First-principles data

compound & symmetry & method & result \\
\hline
Ag5 F2 S2 & C2/m, no. 12 & DFT-r2SCAN & unscreened plasma energy of free electrons 2.23 eV; least unscreened plasma energy over polarisations 1.08 eV; interband onset 0.70 eV; sunlight absorbed by an opaque piece 72 %; daylight through a 10 nm film 80 %; width of hyperbolic range 0.45 eV \\
Co2 Pd1 Ti5 Zr2 & P4/mbm, no. 127 & DFT-r2SCAN & magnetic moment 0.00 μB per atom \\